Computed values

formula  space group  system  functional  Ti–S separation in the most stable configuration found [Å]
Ru  P63/mmc  Ti-S pair (Ti on Ru's site and S on Ru's site), 96-site supercell  DFT-r2SCAN  2.67